Compound & Theory & Remark & Barrier along the proposed path, relative to the adsorbed reactant [eV] & Highest energy on the proposed pathway, relative to the vapour-phase reactant [eV] \\
\hline
bond scission of adsorbed BI$_{3}$ that gives BI$_{2}$* and I* on molybdenum (110) & RPBE//rev-vdW-DF2 & no saddle, as the path falls straight to the products; a reactant or product has no intact minimum; further bonds break past the saddle & 0.04 & -0.33 \\